monoclinic HfO2 (space group P21/c), Si on Hf's site, neutral, Si relaxed off the site, 1e20 defects/cm³, 300 K, relaxation-time approximation
functional: PBEsol (partly with r2SCAN force constants) + T-matrix and Boltzmann transport
remark: the same calculation in r2SCAN missed its lab check; the host's anharmonic force constants fit less well than usual; rough, as an atom is too loosely held to be harmonic
phonon frequency at 50% cumulative lattice thermal conductivity: 2.7 THz
phonon MFP at 50% thermal conductivity accumulation: 14 nm

gaseous BH2(OSiMe3), name: (trimethylsiloxy)borane
functional: ωB97M-V//ωB97X-D3(BJ)
oxygen 2p content of the orbital vacated by vertical electron removal: 33 %
carbon 2p content of the orbital vacated by vertical electron removal: 29 %
hydrogen 1s content of the orbital vacated by vertical electron removal: 24 %
boron 2p content of the orbital vacated by vertical electron removal: 6 %
root-mean-square (RMS) radius of the orbital from which the electron is removed in vertical ionization: 2.0 Å

Cu at the Σ7 (321)[-111] symmetric tilt grain boundary in fcc Al, substituting for Al, 3.35 solute atoms per nm²
functional: r2SCAN meta-GGA
min. Cu-Al interatomic distance, d_min: 2.45 Å
solute-induced expansion normal to the boundary (relative to the clean boundary): -0.16 Å

polar orthorhombic HfO₂ with Ti substituting for 3.12% of the cations, zero external stress, one Hf₃₁TiO₆₄ SQS supercell, one domain, index 1 for the long axis and 3 for the polar axis, pointing along P relative to fluorite
functional: DFT-LDA
remark: not checked against measurements
stiffness tensor element c11: 425 GPa
stiffness tensor element c22: 417 GPa
stiffness tensor element c33: 402 GPa
stiffness tensor element c23: 139 GPa
stiffness tensor element c13: 131 GPa
stiffness tensor element c12: 169 GPa

polar orthorhombic (Pca21) HfO2 with Y on 12.5% of the cation sites and compensating vacancies on 3.12% of the O sites, with the dopants filling adjacent cation planes in turn, normal to the polar phase's a axis, stress-free, Hf28Y4O62 cell
functional: r2SCAN+rVV10
remark: not checked against measurements
ε_∞ (mean): 4.59

Σ3 (111)[1-10] symmetric tilt grain boundary in bcc Mo, laterally clamped tension normal to the boundary at 0 K, bicrystal with 30 sites, least width 4.5 Å, boundary spacing 14 Å, 520 eV energy cutoff, clean bicrystal length as gauge length, tension counted positive
functional: RPBE
remark: not fully relaxed
axial stress at an applied strain of 21.75%: 22.4 GPa
axial stress at an applied strain of 22.5%: 23.7 GPa
axial stress at an applied strain of 24%: 23.7 GPa

interstitial H in the Si₄O₅N₂/Si(001) interface region, bonded to 1 Si (charge +1) or 1 Si (charge -1), 1.3 Å into Si from interface 1
functional: HISS
remark: one site in one model; one charge is only metastable; includes a wider rearrangement of the stack; a lower state of another sort isn't counted; not converged with the cell's size; its depth differs with its charge; the same calculation in HSE06 missed its lab check
(0/-1) charge transition level above the Si VBM: -0.05 eV

CH₂NH(ads) → CH₂(ads) + NH(ads) on mixed-terminated (Al/Ir) IrAl(110)
functional: optB88-vdW//rev-vdW-DF2
remark: the same calculation in rev-vdW-DF2 missed its lab check
E_a from the adsorbed reactant: 0.91 eV
apparent activation barrier, referenced to the gas-phase reactant: -0.68 eV

HfI₄/a-Si₂N₂O (surface groups per nm²: 1.7 NH₂, 3.4 OH, 3.4 NH), undissociated, 0.85 molecules/nm²
functional: RPBE-D3//r2SCAN+rVV10
remark: not checked against measurements; one small patch, and a learned potential made the glass; the surface is metastable, as it has a lower form; a bond of the surface opens
adsorption energy, negative when adsorption is favourable: -1.45 eV

amorphous mixed oxide of indium, gallium and zinc in the atomic proportions 2:2:1, O atom (bonded to 3 In; 2.38 Å from the defect) at interstitial H (charge -1; as a hydroxyl; nearest metals Ga at 2.3 Å, In at 2.5 Å, In at 2.7 Å, In at 2.9 Å and Zn at 3.2 Å)
functional: r2SCAN meta-GGA
remark: such values missed their lab check; a learned potential made the glass; metals trap two of the electrons, and in HSE06 such forms are almost never as stable as charge +1
oxygen-17 quadrupolar coupling C_Q: 5.92 MHz
quadrupolar asymmetry parameter η_Q: 0.12

a-SiO₂ (4.1 OH/nm²), MoO2Cl2 adsorbed on a full inhibitor layer of 1,2,4-triazole (bound by triazole + OH* → C2H2N3* + H2O; 3.4 per nm²), less one molecule per cell,, 1.45 nm² periodic slab model
functional: HSE06-D3(BJ)//r2SCAN+rVV10
remark: not checked against measurements; one patch of a glass that a learned potential made; the slab has a lower form
E_ads of the molecule (negative = bound): -1.10 eV

ZnInGaO4 (space group R3m), Sb on Zn's site, ordered model, charge +3, no free-carrier scattering, 1e20 defects/cm³
functional: PBEsol (partly with r2SCAN force constants) + T-matrix and Boltzmann transport
remark: the same calculation in r2SCAN missed its lab check on dopants that give free carriers; the defect's scattering is probably a little low; the real, disordered material conducts heat much less well
κ_lat perpendicular to c at 300 K: 18.7 W/(m·K)
phonon thermal conductivity parallel to the c-axis at T = 300 K: 14.7 W/(m·K)

bare (110) face of tungsten, tetrakis(tert-butoxo)hafnium adsorbed on a full inhibitor layer of butylphosphonic acid (bound by BuPO3H2 → PC4H10O3* + ½ H2; 5.4 per nm²), 10 Pa gas pressure, 1.48 nm² cell
functional: transition-state theory on optB88-vdW//r2SCAN+rVV10
remark: not checked against measurements; with estimated vibrations
log10 of the equilibrium fractional coverage by the intact molecule at 250 °C, ignoring reactions: -6.2

polar orthorhombic (Pca21) ZrO2 with Lu on 12.5% of the cation sites and Ta on 12.5% of the cation sites, stress-free, one quasi-random Zr24Lu4Ta4O64 cell, uniform polarization reversal with the polar and spacer layers swapping roles
functional: DFT (PBEsol)
remark: not checked against measurements
E_reversed − E_initial (dopants fixed in place): -4.2 meV per formula unit
spontaneous polarisation along c, taken as half the switched charge: 54.1 μC/cm²

diamond cubic silicon, interstitial boron atom, M_tot = 1 μ_B at q = 0, M_tot = 0 μ_B at q = -1
functional: DD-r2SCAN
remark: one charge is never the lowest (negative U); such values missed their lab check
Franck–Condon energy E_FC in final charge state 0, from the ground-state geometry of initial charge state -1: 0.25 eV
S_HR in charge state 0, from the geometry of charge state -1: 11
effective vibrational energy ħΩ of the charge 0 state along the 0/-1 configuration coordinate: 22 meV
Franck–Condon energy E_FC in final charge state -1, from the ground-state geometry of initial charge state 0: 0.22 eV
S_HR in charge state -1, from the geometry of charge state 0: 10
effective vibrational energy ħΩ of the charge -1 state along the 0/-1 configuration coordinate: 21 meV

amorphous mixed oxide of indium, gallium and zinc in the atomic proportions 1:3:2, O atom (bonded to 1 In and 2 Ga; 2.82 Å from the defect) at interstitial H (charge -1; as H on metal; nearest metals Zn at 1.8 Å, In at 1.9 Å, Ga at 2.7 Å, In at 3.2 Å and Ga at 3.2 Å)
functional: LAK on r2SCAN geometries
remark: such values missed their lab check; a learned potential made the glass; usually not the lowest form at this charge
oxygen-17 quadrupolar coupling C_Q: -4.92 MHz

α-alumina (space group R3̄c, No. 167), pair made of a magnesium-on-aluminum substitution and an interstitial hydrogen atom, C1 geometry, q = 0
functional: HSE06 at r2SCAN's lattice
d(H–O) at the defect: 0.993 Å
H...O separation between the hydrogen of the defect and the closest acceptor it points towards: 1.718 Å

gas-phase dissociation W(SiMe3)F5⁻ → W(SiMe3)F4⁻ + F
functional: ωB97M-V//ωB97X-D3(BJ)
remark: not checked against measurements
dissociation energy (T = 0 K): 4.71 eV

β-Si3N4(0001) with 6.0 Cl and 6.0 NH per nm², Mo(CO)6 adsorbed, 1.50 nm² cell
functional: transition-state theory on optB88-vdW//r2SCAN+rVV10
remark: not checked against measurements
log10[k_des,mol (s⁻¹)] at 150 °C: 12.2

an adlayer of atomic F on Si-terminated NiSi2(111), 1.15 nm² cell
functional: optB88-vdW//rev-vdW-DF2
remark: not checked against measurements; the surface itself rearranges; at best metastable in rev-vdW-DF2; may be far too high, as forms that rebuild the surface were set aside
mean reaction energy per adsorbate for forming the adlayer from F₂(g), at 15.6 nm⁻²: -3.90 eV

HNMe2 adsorbed on bare hexagonal La2O3(0001), undissociated, 0.83 molecules/nm²
functional: HSE06-D3//r2SCAN+rVV10
adsorption energy, negative when adsorption is favourable: -0.97 eV

anatase TiO₂:Ga,Li (2 Ga replacing Ti, 2 interstitial Li, 8-formula-unit cell), energetically most favorable arrangement found, stress-free (P1̄), referred to the ideal anatase cell with a ≤ b
functional: DFT-LDA
remark: not checked against measurements
unit-cell edge length a: 3.760 Å
b lattice parameter: 3.837 Å
unit cell parameter c: 9.343 Å
formula unit volume V_fu: 33.70 Å³
largest cell-angle deviation Δθ_max from 90°: 0.2 deg

oxygen vacancy (V_O) in the vicinity of the SiO₂/Si(001) interface, a-SiO₂, 0.6 Å from interface 2, 2-Si-bonded site, E_F at Si VBM, chemical potential from the O₂ molecule
functional: HISS
remark: one site in one model; not checked against measurements
formation energy (q = +2): 7.45 eV
formation energy (q = +1): 7.39 eV
formation energy (q = 0): 6.02 eV

amorphous mixed oxide of indium, gallium and zinc in the atomic proportions 2:3:1, Zn atom (neighbours O at 1.93, 2.12 and 2.18 Å; H at 1.56 Å; nearest metal Ga at 3.01 Å; 1.56 Å from the defect) at interstitial H (charge -1; as H on metal; nearest metals Zn at 1.6 Å, Ga at 2.6 Å, Ga at 2.7 Å, Ga at 3.1 Å and Ga at 3.1 Å)
functional: HSE06 ΔSCF on r2SCAN geometries
remark: not checked against measurements; a learned potential made the glass; usually not the lowest form at this charge; without the cell's charged background, about 0.2 eV higher per unit of positive charge
Zn 2p binding energy relative to the average for zinc in the defect-free film: 0.12 eV